Computed values

According to r²SCAN, La1 Pd5 (11-22) in P6/mmm has a work function φ of 4.2 eV. At the r2SCAN+rVV10 level, Pb6 Se5 (021) in C2/m shows a work function φ of 3.5 eV.